Compound & Symmetry & Case & Method & Computed band gap [eV] \\
\hline
TiRuO4 & Cmmm & +1.2% shear strain between [001] and [010] & DFT-PBEsol & 0.00 \\